[PBE] ordered Hf0.5Zr0.5O2 (P-4m2), +2.25% shear strain between [110] and [001] (remark: doubtful): directionally averaged hole effective mass (harmonic mean) = 1.326 m_e
[rVV10] Ga2AlB2N5 (Imm2) (remark: doubtful): directionally averaged hole effective mass (harmonic mean) = 0.859 m_e
[PBE] BaCaF4 (P4/mmm), +3% biaxial strain in the (001) plane (remark: doubtful): directionally averaged hole effective mass (harmonic mean) = 2.643 m_e
[LDA] GeBiSbTe4 (R3m), -0.5% biaxial strain in the (0001) plane (remark: doubtful: the gap is so narrow that the bands may be inverted): directionally averaged hole effective mass (harmonic mean) = 0.293 m_e